According to rev-vdW-DF2, surface-bound MoO(H₂O)(NH₂) on (001)-oriented, Mo/N-terminated beta-phase Mo₂N has a maximum O-H bond length within the adsorbate of 0.99 Å.